Computed values

r²SCAN run on GaAl7As8 (space group No. 115), biaxially strained by +2% in the (001) plane finished: lattice constant a = 8.194 Å, lattice constant c = 5.562 Å, density = 3.816 g/cm³, mean distance to the nearest neighbour = 2.474 Å, shortest distance from Al to its first shell of neighbours = 2.473 Å, longest distance from Al to its first shell of neighbours = 2.477 Å
MACE-MPA-0 (machine-learned potential) run on ZrTi4N5 (space group No. 166) finished: volume = 10 Å³ per atom
PBEsol+SOC run on TaMoS4 (space group No. 187), under biaxial strain of +1.5% in the (0001) plane, other dimensions fixed finished: density of states within about 0.2 eV of the Fermi level = 0.383 states/eV per atom
r²SCAN run on WC-type MoN (space group P-6m2), +1.6% biaxial strain in the (0001) plane (remark: without LO-TO splitting) finished: highest zone-center phonon = 490 cm⁻¹